{"compound": "sodium hexafluoroantimonate", "space_group": "Fm-3m", "system": "+3% strain along the [111] axis, no transverse cell relaxation", "method": "DFT-r2SCAN", "average electron effective mass [m_0]": 0.91}
{"compound": "tetragonal rutile tin dioxide", "system": "under biaxial strain of -1.5% in the (001) plane", "method": "DFT-PBE", "average electron effective mass [m_0]": 0.19, "observed": "unstrained SnO2 (P42/mnm): electron mass = 0.3 m_e (density-of-states)"}